Simulation summary

compound & case & functional & remark & core-level Al 2p3/2 binding-energy shift (relative to the substrate's own line) [eV] & initial-state part of the Al 2p3/2 shift (relative to the substrate's own line) [eV] & final-state (screening) part of the Al 2p3/2 shift (relative to the substrate's own line) [eV] \\
\hline
F-terminated amorphous Al2O3 (7.2 F nm⁻²) & Al atom (in C2H6Al; bonded to 2 C, and to 2 F of the surface) of reacted AlMe3 (split into C2H6Al (on F) and CH3 (on Al)), areal coverage of 0.90 per square nanometer & r2SCAN ΔSCF on r2SCAN+rVV10 geometries & its lab check passed, but had no case like this; one small patch, and a learned potential made the glass; the surface is metastable, as it has a lower form; other products may be lower & -0.31 & -0.69 & 0.38 \\